{"formula": "CsGeBiCl6", "sg": "P312", "case": "on the lattice of CsGeBiBr6", "xc": "PET-OMAD-S (machine-learned potential)", "C44 [GPa]": 1.52, "ν (Hill average)": 0.352, "polycrystalline longitudinal elastic wave velocity vl [km s⁻¹]": 1.644, "transverse sound velocity vt of the polycrystalline aggregate [km s⁻¹]": 0.785, "Debye temperature ΘD from the average sound velocity [K]": 76.47}
{"formula": "FeBaSeO6", "sg": "P312", "case": "on the lattice of BaFeTeO6", "xc": "GGA-PBEsol", "C44 [GPa]": 30.36, "maximum site-projected spin moment [μ_B]": 1.736, "ν (Hill average)": 0.262, "polycrystalline longitudinal elastic wave velocity vl [km s⁻¹]": 5.331, "transverse sound velocity vt of the polycrystalline aggregate [km s⁻¹]": 3.028, "Debye temperature ΘD from the average sound velocity [K]": 412.6}
{"formula": "Al5AgTi4", "sg": "P4/mmm", "xc": "EAM (force field)", "C44 [GPa]": 26.88, "ν (Hill average)": 0.360, "polycrystalline longitudinal elastic wave velocity vl [km s⁻¹]": 4.952, "transverse sound velocity vt of the polycrystalline aggregate [km s⁻¹]": 2.317, "Debye temperature ΘD from the average sound velocity [K]": 300.0}
{"formula": "W3Se4", "sg": "R-3", "xc": "GFN1-xTB (tight binding)", "C44 [GPa]": 30.11, "ν (Hill average)": 0.304, "polycrystalline longitudinal elastic wave velocity vl [km s⁻¹]": 2.380, "transverse sound velocity vt of the polycrystalline aggregate [km s⁻¹]": 1.264, "Debye temperature ΘD from the average sound velocity [K]": 152.5}
{"formula": "Cs3SeO4F", "sg": "I4/mcm", "xc": "SevenNet-0 (machine-learned potential)", "C44 [GPa]": 12.20, "ν (Hill average)": 0.291, "polycrystalline longitudinal elastic wave velocity vl [km s⁻¹]": 2.749, "transverse sound velocity vt of the polycrystalline aggregate [km s⁻¹]": 1.492, "Debye temperature ΘD from the average sound velocity [K]": 172.6}
{"formula": "Mo8TaZr3", "sg": "R3m", "xc": "SevenNet-0 (machine-learned potential)", "C44 [GPa]": 27.02, "ν (Hill average)": 0.429, "polycrystalline longitudinal elastic wave velocity vl [km s⁻¹]": 5.062, "transverse sound velocity vt of the polycrystalline aggregate [km s⁻¹]": 1.787, "Debye temperature ΘD from the average sound velocity [K]": 229.9}
{"formula": "ordered Si0.5Sn0.5", "sg": "P63mc", "xc": "MACE-MPA-0 (machine-learned potential)", "C44 [GPa]": 25.17, "ν (Hill average)": 0.322, "Vickers hardness (empirical model) [GPa]": 4.038, "polycrystalline longitudinal elastic wave velocity vl [km s⁻¹]": 4.783, "transverse sound velocity vt of the polycrystalline aggregate [km s⁻¹]": 2.451, "Debye temperature ΘD from the average sound velocity [K]": 271.2}
{"formula": "Zr8NiRuGa2", "sg": "P422", "xc": "GGA-PBEsol", "C44 [GPa]": 23.61, "ν (Hill average)": 0.388, "polycrystalline longitudinal elastic wave velocity vl [km s⁻¹]": 4.616, "transverse sound velocity vt of the polycrystalline aggregate [km s⁻¹]": 1.974, "Debye temperature ΘD from the average sound velocity [K]": 248.1}
{"formula": "Ti3NbP2", "sg": "I4mm", "xc": "PET-OMat-S (machine-learned potential)", "C44 [GPa]": 85.00, "ν (Hill average)": 0.266, "polycrystalline longitudinal elastic wave velocity vl [km s⁻¹]": 7.128, "transverse sound velocity vt of the polycrystalline aggregate [km s⁻¹]": 4.026, "Debye temperature ΘD from the average sound velocity [K]": 541.1}
{"formula": "As2S2Se", "sg": "R-3m", "xc": "PET-MAD-S 1.6+D3(BJ) (machine-learned potential)", "C44 [GPa]": 18.94, "ν (Hill average)": 0.277}
{"formula": "WMoNb2Se10", "sg": "P-4m2", "xc": "PET-OMAD-S (machine-learned potential)", "C44 [GPa]": 15.47, "ν (Hill average)": 0.336, "polycrystalline longitudinal elastic wave velocity vl [km s⁻¹]": 3.514, "transverse sound velocity vt of the polycrystalline aggregate [km s⁻¹]": 1.748, "Debye temperature ΘD from the average sound velocity [K]": 192.4}
{"formula": "Sn2Rh", "sg": "Fm-3m", "xc": "HSE12s", "C44 [GPa]": 33.01, "ν (Hill average)": 0.365, "polycrystalline longitudinal elastic wave velocity vl [km s⁻¹]": 4.299, "transverse sound velocity vt of the polycrystalline aggregate [km s⁻¹]": 1.984, "Debye temperature ΘD from the average sound velocity [K]": 241.5}
{"formula": "MgNa2GeS4", "sg": "I-42m", "xc": "PET-MAD-S 1.6+D3(BJ) (machine-learned potential)", "C44 [GPa]": 10.83, "ν (Hill average)": 0.300, "polycrystalline longitudinal elastic wave velocity vl [km s⁻¹]": 4.590, "transverse sound velocity vt of the polycrystalline aggregate [km s⁻¹]": 2.454, "Debye temperature ΘD from the average sound velocity [K]": 300.9}
{"formula": "ZrMnY2S6", "sg": "R3", "xc": "PET-OMat-S (machine-learned potential)", "C44 [GPa]": 25.53, "ν (Hill average)": 0.341, "polycrystalline longitudinal elastic wave velocity vl [km s⁻¹]": 5.053, "transverse sound velocity vt of the polycrystalline aggregate [km s⁻¹]": 2.483, "Debye temperature ΘD from the average sound velocity [K]": 292.0}
{"formula": "Sn4ZnFe2", "sg": "R-3m", "xc": "PET-OMat-S (machine-learned potential)", "remark": "not the ground state", "C44 [GPa]": 26.34, "ν (Hill average)": 0.264, "polycrystalline longitudinal elastic wave velocity vl [km s⁻¹]": 3.188, "transverse sound velocity vt of the polycrystalline aggregate [km s⁻¹]": 1.805, "Debye temperature ΘD from the average sound velocity [K]": 218.2}
{"formula": "W5Ta4Ti", "sg": "P4/mmm", "xc": "EAM (force field)", "C44 [GPa]": 120.4, "ν (Hill average)": 0.309, "polycrystalline longitudinal elastic wave velocity vl [km s⁻¹]": 4.692, "transverse sound velocity vt of the polycrystalline aggregate [km s⁻¹]": 2.465, "Debye temperature ΘD from the average sound velocity [K]": 320.7}